Simulation summary

HSE06 hybrid DFT run on o-hafnium oxide (Pca21), point defect Al_Hf, charge 0, spin 1/2, about C1 symmetry, nucleus: O with 3 Hf at 2.01 to 2.22 Å, 2.67 Å from the atom with the most spin (remark: a lower, rearranged state exists; the electron may be partly the host's own) finished: net p spin on the atom (in its PAW sphere) = 0.047 electrons
a mean-field microkinetic model on rev-vdW-DF2 (worse than guessing on published processes) run on thermal ALD of Ru on Ru(0001) from RuOF4, then NH3, doses: 10 Pa for 2 s then 100 Pa for 10 s, with 5 s purges (remark: this model missed its lab check; whether it grows is reversed if a metal atom can join or leave the film with one halogen; no growth of Ru; that may be false, as this functional puts deposition too far uphill) finished: net Ru growth per cycle (400 °C) = 0.00 atoms/nm²